First-principles data

crystal  symmetry  case  theory  result  lab value
BeGd₂B₇  No. 26  -  PBE  bulk modulus K 146 GPa  -
GdKTe₄  No. 125  -  r²SCAN+rVV10  largest site-resolved magnetic moment 7.07 Bohr magnetons; spontaneous magnetization 0.00 T; min(E_non-FM) − E_FM -3 meV per magnetic atom  -
CuMgC₂O₆  No. 2  -  r2SCAN  shear modulus μ 59 GPa; Young's modulus of elasticity 150 GPa  -
AlTlSe₂  No. 140  -  HSE06  calculated energy gap 1.0 eV  -
VMg₂O₄  No. 74  -  r2SCAN  mass density 3.70 g/cm^3; cohesive energy E_c 5.62 eV/atom  VMg2O4 (spinel, Fd-3m): density = 3.66 g/cm³ (X-ray density)
Th₉B₂C₄  No. 10  -  r2SCAN  formation energy per atom -0.3 eV/atom  -
ZrP2S6  P42/m  -  PBE  cell volume per atom 25 A^3/atom  -
IrTa₃B₆  No. 59  -  PBE  formation energy per atom -0.6 eV/atom  -
Ba₂TaO₆B  No. 9  -  r2SCAN  cell volume per atom 15 A^3/atom  -
RuScSr₂O₆  No. 14  -  r2SCAN  energy release (−ΔE) on reactive uptake of CO₂ 1.37 eV per molecule; gravimetric CO₂ uptake in the first step 15.8 %  -
Ba₂BN₂H  No. 63  -  r²SCANh  calculated smallest direct gap 2.87 eV; mass density 4.51 g/cm^3; signed distance to the hull of all other phases (positive above) 38 meV per atom  -
Lu₂CI₂  No. 166  -  HSE06  calculated energy gap 1.1 eV  -
FeMgBa₂O₆  No. 225  -  r2SCAN  largest site-resolved magnetic moment 2.43 Bohr magnetons; spontaneous magnetization 0.18 T  -
KTlF4  P2/c  -  HSE06  calculated energy gap 4.3 eV  -
Re₂Hg₃O₈  No. 2  without spin polarization  r²SCAN+rVV10  formation energy per atom -1.3 eV/atom  -
FeCsPO₄  No. 62  -  r2SCAN  magnetization M 0.0 μ_B/atom  -